KCoO2 (space group #92) | r2SCAN+U | formation energy: -1.39 eV/atom
W2Os5SiB2 (space group P4/mbm) | DFT (PBE) | density: 18.00 g/cm³ | energy above competing phases: -3 meV/atom | cohesive energy: 7.81 eV/atom | states at Fermi level: 0.43 per eV per atom